Simulation summary

| crystal | space group | case | functional | κ_lat [W/m·K] | k_L (no isotope scattering) [W/m·K] | lattice thermal conductivity of a polycrystal with 100 nm grains [W/m·K] | lattice contribution to the thermal diffusivity [mm²/s] | ρc_v [MJ/(m³ K)] | heat-capacity-weighted mean anharmonic linewidth relative to frequency (%) |
|---|---|---|---|---|---|---|---|---|---|
| CdInSbS | R3m | at 600 K | r2SCAN+rVV10 | 2.7 | 2.8 | 1.7 | 2.0 | 1.36 | 4.4 |